{"formula": "(001)-oriented NbIr surface", "sg": "Pmma, #51", "case": "14.5 Å thick", "xc": "PBEsol", "density of states within about 0.4 eV of the Fermi level [states/eV per atom]": 0.934}